First-principles data

CH₃CH₂CHC on CsCl-type RuSi(110) terminated by both Ru and Si; rev-vdW-DF2; net adsorbate charge (Bader partitioning of the electron density) -1.02 e; ΔWF on adsorption, 0.97 nm² per adsorbate -0.46 eV; wavenumber of the stiffest harmonic adsorbate mode 3011 1/cm
Sn(NMe2)4 adsorbed on Ru(0001), with a full layer of H in fcc hollows, coverage 0.99 per nm², intact; r2SCAN+rVV10 (remark: at best metastable, as a reacted form is lower in r2SCAN+rVV10); Bader net charge on the adsorbed molecule or its fragments 0.10 e; Δφ upon adsorption -1.05 eV
WO₂Cl₂ adsorbate on the clean (111) surface of copper, coverage 1.14 × 10¹⁴ cm⁻², molecular state; r2SCAN+rVV10 (remark: at best metastable, as a reacted form is lower in r2SCAN+rVV10); Bader net charge on the adsorbed molecule or its fragments -0.19 e; Δφ upon adsorption -0.16 eV
Hf(OtBu)4 adsorbed on amorphous Al2O3 with 7.2 OH per nm², coverage 0.45 × 10¹⁴ cm⁻², molecular state; r2SCAN+rVV10 (remark: partly dissociated, with a bond stretched by over 18%; one small patch, and a learned potential made the glass; the surface is metastable, as it has a lower form; a bond of the surface opens); Bader net charge on the adsorbed molecule or its fragments -0.04 e; adsorbate-induced shift of the vacuum level -0.41 eV
adsorbed CH₃CH₂CH₂CH on Ir(211); rev-vdW-DF2; net adsorbate charge (Bader partitioning of the electron density) -0.16 e; ΔWF on adsorption, 1.09 nm² per adsorbate -0.36 eV; wavenumber of the stiffest harmonic adsorbate mode 3006 1/cm
MoO₂Br* on O-precovered Mo(110), 10.7 O nm⁻², slab cell with a surface area of 1.12 nm²; rev-vdW-DF2 (remark: the layer rearranges into a higher form than its reference, and a lower one may exist; the layer has a lower arrangement that the search missed); net adsorbate charge (Bader partitioning of the electron density) -1.09 e; work function shift upon adsorption -0.05 eV; wavenumber of the stiffest harmonic adsorbate mode 620 1/cm
atomic N adsorbed on TiN(111), with a full layer of O in the places of the next N, θ = 1.08 nm⁻²; r2SCAN+rVV10 (remark: an idealized termination; a bond of the surface opens); Bader net charge on the adsorbed molecule or its fragments -0.98 e; Δφ upon adsorption -0.74 eV; adsorbate magnetic moment, Hirshfeld spin analysis, magnitude 0.00 Bohr magnetons
cyclo[CH2CH2CHCHCH] adsorbed on Rh(111); rev-vdW-DF2; net adsorbate charge (Bader partitioning of the electron density) -0.07 e; ΔWF on adsorption, 1.01 nm² per adsorbate -0.93 eV; wavenumber of the stiffest harmonic adsorbate mode 3043 1/cm
Al(CH₃)₃F surface species on a RuAl(100) slab with aluminum termination; rev-vdW-DF2; net adsorbate charge (Bader partitioning of the electron density) -1.16 e; ΔWF on adsorption, 1.07 nm² per adsorbate 0.03 eV; wavenumber of the stiffest harmonic adsorbate mode 3023 1/cm
hexafluorobutadiene adsorbed on bare α-quartz SiO2(0001), closed by siloxane bridges, coverage 0.70 × 10¹⁴ cm⁻², molecular state; r2SCAN+rVV10; Bader net charge on the adsorbed molecule or its fragments -0.01 e; adsorbate-induced shift of the vacuum level 0.00 eV
SiH₃N(CH₃)₂(ads) on Si-terminated t-MoSi₂(112) (O precoverage = 12.1 nm⁻²), slab cell with a surface area of 1.24 nm²; rev-vdW-DF2 (remark: the surface itself rearranges; the layer has a lower arrangement that the search missed; may include a further rebuilding of the surface); net adsorbate charge (Bader partitioning of the electron density) 0.09 e; work function shift upon adsorption -1.19 eV; wavenumber of the stiffest harmonic adsorbate mode 3071 1/cm
SiH2(NHtBu)2 adsorbed on bare CoSi2(111), ending in a Si-Co-Si trilayer, coverage 0.91 × 10¹⁴ cm⁻², molecular state; r2SCAN+rVV10 (remark: at best metastable, as a reacted form is lower in r2SCAN+rVV10); Bader net charge on the adsorbed molecule or its fragments -0.04 e; Δφ upon adsorption -1.45 eV
SiH₃ surface species on a Mo₃Si(110) slab with silicon termination; rev-vdW-DF2; net adsorbate charge (Bader partitioning of the electron density) -0.31 e; ΔWF on adsorption, 1.35 nm² per adsorbate -0.17 eV; wavenumber of the stiffest harmonic adsorbate mode 2189 1/cm
HCOOH adsorbed on bare θ-TaN(0001), ending in Ta, coverage 1.12 per nm², intact; r2SCAN+rVV10 (remark: the surface is metastable, as it has a lower form; at best metastable, as a reacted form is lower in r2SCAN+rVV10); Bader net charge on the adsorbed molecule or its fragments -1.18 e; Δφ upon adsorption -0.99 eV
AlMe2(OiPr) adsorbed on hydroxylated bixbyite Y2O3(111), with 3.1 bridging OH per nm², coverage 0.52 × 10¹⁴ cm⁻², molecular state; r2SCAN+rVV10; Bader net charge on the adsorbed molecule or its fragments -0.01 e; adsorbate-induced shift of the vacuum level 0.31 eV
CH₃CH₂CH₂C/C54-TiSi₂(131) (Si/Ti-terminated, axis convention a < b < c); rev-vdW-DF2; net adsorbate charge (Bader partitioning of the electron density) -1.80 e; ΔWF on adsorption, 1.11 nm² per adsorbate -0.53 eV; wavenumber of the stiffest harmonic adsorbate mode 3003 1/cm